First-principles data

Compound & Space group & Functional & Volume [Å³/atom] \\
\hline
BaPbC$_{2}$N$_{4}$ & R-3m & r2SCAN & 18.9 \\